{"compound": "Ba₃HfF₁₀", "space_group": "Cmcm, No. 63", "system": "neutral F vacancy defect (VF), at (0, 0.4, 0.04), Wyckoff 8f, μ_F at the F-rich limit", "method": "r²SCAN", "energy of formation [eV]": 6.42}
{"compound": "YCu₂Si₂", "space_group": "I4/mmm, No. 139", "system": "neutral Y vacancy defect (VY), Y-rich conditions", "method": "r²SCAN", "energy of formation [eV]": 4.62}
{"compound": "Zr₆ON", "space_group": "R32, No. 155", "system": "neutral O vacancy defect (VO), O-rich conditions", "method": "r²SCAN", "energy of formation [eV]": 6.23}
{"compound": "Zn₂Ti₃O₈", "space_group": "C2/m, No. 12", "system": "neutral O vacancy defect (VO), 4i site at (0.39, 0, 0.27), O-rich conditions", "method": "r²SCAN", "energy of formation [eV]": 5.21}
{"compound": "Fe₅SiB₂", "space_group": "I4/mcm, No. 140", "system": "neutral B vacancy defect (VB), B-rich conditions", "method": "r²SCAN", "energy of formation [eV]": 1.17}
{"compound": "ordered Sn₀.₇₅Ge₀.₂₅O₂", "space_group": "Immm, No. 71", "system": "neutral O vacancy defect (VO), Wyck. 4h, x/a = 0, y/b = 0.2, z/c = 0.5, O-rich chemical potentials", "method": "r²SCAN", "energy of formation [eV]": 4.03}
{"compound": "BiZn₂VO₆", "space_group": "P1̄, No. 2", "system": "neutral Zn vacancy defect (Va_Zn), 2i site at (0.28, 0.39, 0.67), Zn-rich conditions", "method": "r²SCAN", "energy of formation [eV]": 6.11}
{"compound": "CaRhIn", "space_group": "Pnma, No. 62", "system": "neutral Ca vacancy defect (VCa), Ca-rich conditions", "method": "r²SCAN", "energy of formation [eV]": 2.88}
{"compound": "CsSn2Cl5", "space_group": "I4/mcm", "system": "neutral Cl vacancy, site 16l at 0.16 0.66 0.37, Cl-rich", "method": "r2SCAN+rVV10", "energy of formation [eV]": 3.33}
{"compound": "Ti₆PdAl₃", "space_group": "P2₁/m, No. 11", "system": "neutral Pd vacancy defect (VPd), Pd-rich conditions", "method": "r²SCAN", "energy of formation [eV]": 2.97}
{"compound": "Nb5Cu4Si4", "space_group": "I4/m", "system": "neutral Si vacancy, Si-rich", "method": "r²SCAN", "energy of formation [eV]": 3.61}
{"compound": "Sc₂GeN", "space_group": "R3̄m, No. 166", "system": "neutral N vacancy defect (VN), N-rich conditions", "method": "r²SCAN", "energy of formation [eV]": 5.10}
{"compound": "D03 TaW₃", "system": "neutral W vacancy defect (VW), 8c position, (x, y, z) = (0.25, 0.25, 0.25), tungsten-rich environment", "method": "r²SCAN", "energy of formation [eV]": 3.90}
{"compound": "NdNi₂Al₃", "space_group": "P6/mmm, No. 191", "system": "neutral Nd vacancy defect (VNd), Nd-rich conditions", "method": "r²SCAN", "energy of formation [eV]": 4.78}
{"compound": "Cu4O(PO4)2", "space_group": "P-1", "system": "neutral O vacancy, site 2i at 0.2 0.78 0.8, O-rich", "method": "r²SCAN", "energy of formation [eV]": 2.73}
{"compound": "Ta₃B₄", "space_group": "Immm, No. 71", "system": "neutral B vacancy defect (VB), 4i site at (0, 0, 0.44), B-rich conditions", "method": "r²SCAN", "energy of formation [eV]": 0.87}
{"compound": "Ba₃CaRhO₆", "space_group": "R3̄c, No. 167", "system": "neutral Ca vacancy defect (VCa), Ca-rich conditions", "method": "r²SCAN", "energy of formation [eV]": 6.82}
{"compound": "Pd₅Te", "space_group": "C2/m, No. 12", "system": "neutral Te vacancy defect (VTe), Te-rich conditions", "method": "r²SCAN", "remark": "ends as Pd on Te's site beside a vacancy of Pd", "energy of formation [eV]": 2.47}
{"compound": "1T-stannic selenide", "system": "neutral Sn vacancy defect (VSn), Sn-rich conditions", "method": "r2SCAN+rVV10", "remark": "ends as Se on Sn's site beside a vacancy of Se", "energy of formation [eV]": 3.04}
{"compound": "ScIr₃B₂", "space_group": "P6/mmm, No. 191", "system": "neutral B vacancy defect (VB), B-rich conditions", "method": "r²SCAN", "remark": "Another defect let the crystal relax to a form that is 3 meV per atom lower, so the crystal may be unstable, though in a metal so small a gain may come from the sampling of k-points", "energy of formation [eV]": -0.17}
{"compound": "ZrCo₃B₂", "space_group": "R3̄m, No. 166", "system": "neutral B vacancy defect (VB), B-rich conditions", "method": "r²SCAN", "energy of formation [eV]": 2.37}
{"compound": "tungsten sulfide selenide", "space_group": "P3̄m1, No. 164", "system": "neutral Se vacancy defect (VSe), Wyckoff position 2d (1/3, 2/3, 0.44), Se-rich conditions", "method": "r2SCAN+rVV10", "energy of formation [eV]": 2.71}
{"compound": "ordered ZnTe₀.₅Se₀.₅", "space_group": "I4̄2d, No. 122", "system": "neutral Se vacancy defect (VSe), Se-rich conditions", "method": "r2SCAN+rVV10", "energy of formation [eV]": 3.91}
{"compound": "YPd₂Si₂", "space_group": "I4/mmm, No. 139", "system": "neutral Pd vacancy defect (VPd), Pd-rich conditions", "method": "r²SCAN", "energy of formation [eV]": 1.98}
{"compound": "ScGa", "space_group": "Cmcm", "system": "neutral Sc vacancy, Sc-rich", "method": "r²SCAN", "energy of formation [eV]": 3.29}
{"compound": "gadolinium orthoaluminate perovskite", "system": "neutral Al vacancy defect (VAl), Al-rich conditions", "method": "r²SCAN", "energy of formation [eV]": 13.01}
{"compound": "C15 MgCu₂", "system": "neutral Mg vacancy defect (VMg), Mg-rich conditions", "method": "r²SCAN", "energy of formation [eV]": 1.64}
{"compound": "ordered Hg₀.₅Cd₀.₅Te", "space_group": "P4̄m2, No. 115", "system": "neutral Hg vacancy defect (VHg), Hg-rich conditions", "method": "r2SCAN+rVV10", "energy of formation [eV]": 1.49}
{"compound": "La2BiN", "space_group": "P4/nmm", "system": "neutral La vacancy, site 2a at 0.75 0.25 0, La-rich", "method": "r2SCAN+rVV10", "energy of formation [eV]": 4.25}
{"compound": "CuAl2-type Ta₂Ni", "system": "neutral Ni vacancy defect (VNi), Ni-rich conditions", "method": "r²SCAN", "energy of formation [eV]": 2.86}
{"compound": "Fe₅Si₂B", "space_group": "I4/mcm, No. 140", "system": "neutral Fe vacancy defect (VFe), 4b position, fractional coordinates (0, 0.5, 0.25), iron-rich conditions", "method": "r²SCAN", "energy of formation [eV]": 0.52}
{"compound": "Na6WP4", "space_group": "P63mc", "system": "neutral P vacancy, site 6c at 0.19 0.81 0.61, P-rich", "method": "r²SCAN", "energy of formation [eV]": 3.04}